Calculated properties

At the DFT-r2SCAN level, Al8 As3 P4 Sb1 in No. 156 (-1.5% strain applied along the [11$\bar{2}$0] axis) shows a cell volume per atom of 22.2 Å³/atom.
According to DFT-r2SCAN, As1 Ga3 N2 in No. 156 (+1% isotropic strain within the (10$\bar{1}$0) plane) has a cell volume per atom of 14.9 Å³/atom.